gallium aluminum nitride (GaAl₄N₅) (Imm2, #44) by DFT (PBEsol) (remark: doubtful) => electron effective mass 0.37 m₀
brookite TiO₂ (Pbca, #61), (001) biaxial strain, ε = +1% by DFT (PBEsol) => electron effective mass 1.60 m₀ [measured: unstrained TiO2 (anatase, I41/amd): electron mass 1 m_e (approximate)]